MnCoGe in P63/mmc, (10-10) surface, 3.5 Å film by PBEsol -> vacuum work function 4.89 eV
Ba2MnO4(001) in I4/mmm, 13.1 Å thick film by r²SCAN+rVV10 (remark: not the ground state; doubtful) -> vacuum work function 2.90 eV
Nb5Al3, (101) film, about 11 Å thick by r2SCAN -> vacuum work function 4.26 eV
CaMg5Pt6(010) in Cmmm, 12.7 Å thick film by r2SCAN -> vacuum work function 4.03 eV
SSbSc2(001) in Pnma, 6.5 Å thick film by SCAN+rVV10 -> vacuum work function 2.39 eV
AlNiTi2(100) in I4/mmm, 4.1 Å thick film by optPBE-vdW -> vacuum work function 4.21 eV
Rh2Ta, (001) thin film, t ≈ 12 Å, outermost Rh atoms replaced with Ir by PBEsol -> vacuum work function 4.25 eV
Al8Co3Cu2(110) in Cmmm, 13.1 Å thick film by r²SCAN+rVV10 -> vacuum work function 4.32 eV
GeLaNRu2(100) in Cmcm, 7.9 Å thick film by EV93 -> vacuum work function 3.21 eV
Al4CuNi2Pt(110) in P4mm, 4.1 Å thick film by SG4 -> vacuum work function 4.71 eV
Al2IrSc(001) in Cmcm, 7.0 Å thick film by LDA -> vacuum work function 3.96 eV
Zr3RhNi2Ga3 in P-62m, (10-10) surface, 17.9 Å film by HSE06 (remark: doubtful: the k-mesh, or the interpolation on it, may be too coarse) -> vacuum work function 3.97 eV
Cu2Ni2Ru(11-20) in R-3m, 6.4 Å thick film by WC -> vacuum work function 4.43 eV
AuCu2Zn(100) in I4/mmm, 7.5 Å thick film by PBEsol+D3 -> vacuum work function 4.62 eV
MnFeAl2 in Cmcm, (110) surface, 4.1 Å film by HSE06 (remark: doubtful) -> vacuum work function 4.32 eV
Al5Co2Ni(100) in I4mm, 4.0 Å thick film by r2SCAN -> vacuum work function 4.54 eV
La3Mg3PdPt2(10-10) in P-62m, 19.8 Å thick film by LDA -> vacuum work function 2.96 eV
HfMg3Ni4(110) in P4/mmm, 4.3 Å thick film by GAM -> vacuum work function 3.49 eV
GePdPt(100) in I-4m2, 4.0 Å thick film by LDA -> vacuum work function 5.15 eV
As2BaFeRh(100) in I-4m2, 7.9 Å thick film by PBEsol (remark: doubtful) -> vacuum work function 3.80 eV
LaPdAuSn2 in P4/nmm, (100) surface, 4.6 Å film by PBEsol -> vacuum work function 4.21 eV
HfTi2Se in Cmcm, (010) surface, 14.6 Å film by HSE06 -> vacuum work function 3.52 eV
Pd2SrZr(110) in P4/mmm, 9.6 Å thick film by mBEEF -> vacuum work function 2.92 eV
AgCuHfIn, (110) thin film, t ≈ 14 Å, outermost Ag atoms replaced with Li by r2SCAN -> vacuum work function 3.83 eV